PBE0 run on tetragonal Pb2SeS in P4/mmm, No. 123 (remark: doubtful: it includes the strain energy of another functional's geometry) finished: mixing energy relative to PbS and PbSe in the Fm-3m structure = 12.54 meV atom⁻¹